DFT results

Within PBE, Mn₂CoAuP₂ [Pmn2₁] is found to have a volume of 13.8 Å³/atom.

Ru₂Ni [P4/nmm] (under biaxial strain of +2% in the (100) plane) was studied in PBEsol, where its volume equals 12.8 Å³/atom.

Ag₃CuAu₈ [C222] was studied in PBE+D3(BJ), where its volume equals 17.9 Å³/atom.

ScTaInC [P6̄m2] was studied in PET-OMat-S (machine-learned potential), where its volume equals 16.9 Å³/atom.